Calculations on a neutral vacancy on the Nb sublattice (VNb) in tetragonal Mo2NbPt (space group #131) (32-atom simulation cell) with r2SCAN yield a mean outward relaxation of the nearest neighbours around the defect of -0.062 Å and a maximum host-atom displacement of 0.188 Å.
Calculations on hexagonal HgP2 (space group #194) with MACE-MPA-0 (machine-learned potential) yield an atomic volume of 25.1 Å^3/atom.
With LDA+U, we obtain for an As-on-O substitution (AsO) in delafossite CuO2Sc (space group #166) (doped with 3.85% arsenic) a net spin magnetisation per cell of 1 μB and a maximum spin magnetic moment on a single atom of 0.294 μB.
With PBEsol, we obtain for a neutral vacancy on the Al sublattice (VAl) (next to 6 Al, 2 Ni and 6 Ru) in orthorhombic Al4NbNi2Ru3 (space group #38) (40 atoms per supercell, pure elements as reference) a ΔE_f of 3.36 eV.